Simulation summary

| Crystal | Symmetry | Method | Energy of formation [eV per atom] |
|---|---|---|---|
| La3Zn4Si2 | P-62m | OFR2 | -0.5 |